Q: What does r2SCAN+rVV10 give for CuI (copper(I) iodide) [P3m1]?
A: The energy gain from the polar distortion is 136.1 meV per atom and the polarisation reversal barrier is 136.1 meV per atom.

Task: estimate the r2SCAN+rVV10, an upper bound result for Pb2TeO5 [C2/c].
Answer: energy gain from the polar distortion 0.0 meV per atom and polarisation reversal barrier 0.0 meV per atom

Q: What does r²SCAN give for PrBi2AuO4 [P4/mmm]?
A: The energy gain from the polar distortion is 0.0 meV per atom and the polarisation reversal barrier is 0.0 meV per atom.

Q: What does vdW-DF2 give for TlOH·H2O [Pc]?
A: The energy gain from the polar distortion is 29.9 meV per atom and the polarisation reversal barrier is 29.9 meV per atom.

Q: What does r2SCAN+rVV10, an upper bound give for SnCdF4 [Aem2]?
A: The energy gain from the polar distortion is 36.7 meV per atom and the polarisation reversal barrier is 36.7 meV per atom.

Task: estimate the rev-vdW-DF2 result for SnCa2Ge3Te6 [Pm].
Answer: energy gain from the polar distortion 19.4 meV per atom and polarisation reversal barrier 19.4 meV per atom

Q: What does r2SCAN, an upper bound give for SnAlF5 [P4]?
A: The energy gain from the polar distortion is 69.1 meV per atom and the polarisation reversal barrier is 69.1 meV per atom.

Q: What does r2SCAN+D4 give for WOCl4 (tungsten oxytetrachloride) [I4]?
A: The energy gain from the polar distortion is 19.2 meV per atom and the polarisation reversal barrier is 19.2 meV per atom.

Q: What does r2SCAN+rVV10 give for SbNS2Cl6 [Immm]?
A: The energy gain from the polar distortion is 0.0 meV per atom and the polarisation reversal barrier is 0.0 meV per atom.

Q: What does r2SCAN+U give for WAlO4 [C2/m]?
A: The energy gain from the polar distortion is 0.0 meV per atom and the polarisation reversal barrier is 0.0 meV per atom.

Task: estimate the r2SCAN, an upper bound result for rhombohedral cesium lead fluoride.
Answer: energy gain from the polar distortion 4.8 meV per atom and polarisation reversal barrier 4.8 meV per atom

Task: estimate the r2SCAN+rVV10, an upper bound result for alpha-PbO2-type calcium chloride.
Answer: energy gain from the polar distortion 0.0 meV per atom and polarisation reversal barrier 0.0 meV per atom

Task: estimate the r²SCAN result for AcCsGeTe4 [P2_1].
Answer: energy gain from the polar distortion 8.4 meV per atom

Q: What does r2SCAN+rVV10, an upper bound give for K2SiO3 (potassium metasilicate) [Cmcm]?
A: The energy gain from the polar distortion is 0.0 meV per atom and the polarisation reversal barrier is 0.0 meV per atom.

Task: estimate the PBEsol result for GaO(OH) (gallium oxyhydroxide) [R3m].
Answer: energy gain from the polar distortion 4.0 meV per atom and polarisation reversal barrier 4.0 meV per atom

Q: What does r2SCAN+rVV10 give for WSCl4 (tungsten thiotetrachloride) [P-1]?
A: The energy gain from the polar distortion is 0.0 meV per atom and the polarisation reversal barrier is 0.0 meV per atom.